Within HSE, a monovacancy in cubic diamond (carbon) (charge +1, spin 1/2, about C2v symmetry, nucleus: C with 4 C at 1.53 to 1.55 Å, 2.42 Å from the atom with the most spin, mean of 2 alike) is found to have an A(¹³C) principal value (smallest in magnitude) of 22.1 MHz, a principal ¹³C hyperfine coupling constant of intermediate magnitude of 22.1 MHz, a largest-magnitude principal value of the ¹³C hyperfine tensor of 34.6 MHz and a core polarisation term of the ¹³C isotropic HFCC of -3.91 MHz. the gas-phase oxidative addition RhCl(CO)2 + CH4 → RhH(CH3)Cl(CO)2 was studied in r²SCAN-D4//ωB97X-D3(BJ) (remark: the same calculation in ωB97M-V missed its lab check on activation energies), where its enthalpy of activation at 298 K (singlet pathway, from separated reactants) equals 53.5 kJ/mol. Within rev-vdW-DF2, subsurface interstitial H under the ferromagnetic Co(0001) surface (H in its lowest-energy position at depths up to 2.15 Å, 2.1 atoms nm⁻²) is found to have a lowest of the three vibrational frequencies of H (host atoms fixed) of 822 cm⁻¹, a wavenumber ν̃ of the second highest of three localised hydrogen vibrations in a static lattice of 991 cm⁻¹ and a highest of the three H normal-mode frequencies in a rigid host of 994 cm⁻¹. Within harmonic transition-state theory on RPBE//rev-vdW-DF2, CHNH₂(ads) → CNH₂(ads) + H(ads) on Si-terminated tetragonal MoSi₂(112) is found to have a log10 of the reverse reaction rate per site in s⁻¹ at unit coverages and 300 °C of 3.2. Within r²SCAN, a Ga atom (bonded to 4 O; 3.68 Å from the defect) at an O vacancy holding one H (charge +1; as H on metal; the missing O was bonded to 3 In and 1 Ga; nearest metals In at 1.9 Å, In at 2.5 Å, In at 2.6 Å, Ga at 2.7 Å and Zn at 3.0 Å) in amorphous In-Ga-Zn oxide (In:Ga:Zn = 1:2:1) (remark: such values missed their lab check; a learned potential made the glass; includes a lasting rearrangement of the glass) is found to have a ⁷¹Ga C_Q of 17.5 MHz and an electric-field-gradient (EFG) asymmetry η of 0.82. adsorbed MoCl₄ on Mo(110) with preadsorbed CH₃ at 7.1 per nm² (in-plane cell area 1.12 nm²) was studied in rev-vdW-DF2 (remark: this method missed its lab check on clean surfaces), where its adsorption energy E_ads (negative = bound) equals -2.31 eV. initially bare Al(111), after adsorbing 3.6 Br per nm² (0.83 nm² cell) was studied in r²SCAN+rVV10, where its pre-modification mean Bader charge of surface Al that becomes bonded to 1 added Br equals 0.01 e, its post-modification mean Bader charge of surface Al bound to 1 added Br equals 0.48 e, its mean interatomic distance, prior to modification, along the Al–Al back bonds that stay intact, for surface Al binding 1 added Br equals 2.833 Å and its mean Al–Al back-bond length after modification, intact back bonds of surface Al bonded to 1 added Br equals 2.874 Å. Mo(NMe2)4 adsorbed on TiN(111), with a full layer of O in the places of the next N, and H on one O in three (molecularly adsorbed at 1.08 per nm²) was studied in rev-vdW-DF2 (remark: not checked against measurements; an idealized termination; at best metastable, as a reacted form is lower in r2SCAN+rVV10), where its adsorption energy (negative if bound) equals -1.03 eV. An N atom (bonded to 2 C and Hf, and to Ru of the surface; one of 3 alike) of intact adsorbed HfCp(NMe2)3 on bare (0001)-oriented ruthenium surface (at a coverage of 0.99/nm²) was studied in r²SCAN ΔSCF on r²SCAN+rVV10 geometries (remark: not checked against measurements), where its N 1s core-electron binding energy shift (ΔCEBE) from N attached to 2 C and one Hf in gaseous CpHf[N(CH3)2]3, with the surface's pre-adsorption work function φ added equals 1.07 eV, its initial-state part of the N 1s shift (relative to N bonded to 2 C and Hf in gaseous HfCp(NMe2)3, after adding the adsorbate-free surface's work function) equals 3.33 eV and its final-state (screening) part of the N 1s shift (relative to N bonded to 2 C and Hf in gaseous HfCp(NMe2)3, after adding the adsorbate-free surface's work function) equals -2.26 eV. Within transition-state theory on PBEsol with r²SCAN+rVV10's prefactor, a single Mo atom adsorbed on the Cu(100) surface at a biaxial tensile strain of 3% (remark: not checked against measurements; the prefactor is assumed, and may be tenfold off) is found to have an atomic exchange rate per path, adatom with surface atom, at 25 °C of 990000 s⁻¹, an atomic exchange rate per path, adatom with surface atom, at 100 °C of 2e+07 s⁻¹, an atomic exchange rate per path, adatom with surface atom, at 250 °C of 5.9e+08 s⁻¹ and an atomic exchange rate per path, adatom with surface atom, at 400 °C of 3.9e+09 s⁻¹. Within a collision-limit estimate on CCSD(T)//PBE0-D3(BJ) with Lindemann falloff, the gas-phase reaction AlH2(EtCp) → AlH2 + EtCp (remark: not checked against measurements) is found to have a log10 of the upper-bound first-order rate constant (s⁻¹) at 300 °C under 100 Pa of N₂ of -11.5. Within optB88-vdW//r²SCAN+rVV10, HfCl4 adsorbed on a full inhibitor layer of trichloro(propyl)silane (bound by Si(nPr)Cl3 + H* → SiC3H7Cl2* + HCl; 2.6 per nm²) on amorphous Si₃N₄ film surface with NH₂ and NH site densities of 4.3 and 4.3 nm⁻², respectively (A = 1.16 nm² per cell) (remark: not checked against measurements; one patch of a glass that a learned potential made; the slab has a lower form) is found to have an energy of molecular adsorption, with negative values meaning bound of -0.81 eV.